Simulation summary

compound  space group  system  method  remark  result
(110) Mg₄Rh₅Ge surface  P4/mmm  8.6 Å thick film  DFT-r2SCAN  -  DOS near E_F (about ±0.2 eV) 0.655 states/eV per atom
Mg₂Zn₃SSe₄  Imm2  -  PET-OMat-S (machine-learned potential)  -  volume per atom 24.2 Å³ per atom
Ag₃Sn  I4/mmm  -  r²SCAN+D3(BJ)-ATM  -  DOS near E_F (about ±0.2 eV) 0.270 states/eV per atom; ⟨v_F⟩ 9.697 10⁵ m/s
ScTeI  Pmmn  freestanding sheet, 1L nanosheet  r²SCAN+D3(BJ)  -  cleaving energy 0.24 J/m²
ScHf3Zr2  P-62m  -  r²SCAN+D3(BJ)-ATM  -  DOS near E_F (about ±0.4 eV) 0.780 states/eV per atom
Zn₃CuO₄  Pm3̄m  -  DFT-PBEsol  -  DOS near E_F (about ±0.4 eV) 0.188 states/eV per atom; polycrystalline shear modulus in the Voigt-Reuss-Hill approximation 63.99 GPa; Young's modulus (Voigt–Reuss–Hill average) 172.8 GPa; ν_H 0.350; longitudinal sound velocity v_l (polycrystalline) 6.298 km/s; polycrystalline shear wave velocity 3.024 km/s
(010) Ca₂Cu₂Si surface  C2/c  11.0 Å thick film  DFT-r2SCAN  -  γ_surf 0.91 J/m²
Mg₂TaPd₉  P4/mmm  zinc atom occupying a magnesium lattice site, 1 out of 8  DFT-PBEsol  -  DOS near E_F (about ±0.4 eV) 0.706 states/eV per atom
ReGaSi  P4/nmm  (110) surface, 4.5 Å film  WC  -  WF 4.51 eV
MgTl₂MnF₆  Fm3̄m  oxygen atom occupying a fluorine lattice site, 1 out of 18  SOGGA  doubtful: it includes the strain energy of another functional's geometry  energy of substitution 1.81 eV
YScAl2O6  Pmn21  -  DFT-HSE06  -  mean interatomic distance between yttrium and its 8 nearest neighbouring atoms 2.372 Å
(100) HfNiSi₂ surface  P4/nmm  3.7 Å thick film  r²SCAN+rVV10  -  γ_surf 2.12 J/m²